- Ca1 P1 Pt1 (No. 26), (110)-oriented surface, d$_{slab}$ = 3.8 Å: HISS theoretical minimum direct band gap 1.164 eV
- Cl3 K2 Rb1 (No. 71): TPSS theoretical minimum direct band gap 5.616 eV
- O4 Sc1 Y1 (No. 8): HSE06 theoretical minimum direct band gap 5.608 eV
- Hf1 N2 Zn1 (No. 122), (110)-oriented surface, d$_{slab}$ = 6.6 Å: r²SCAN theoretical minimum direct band gap 1.572 eV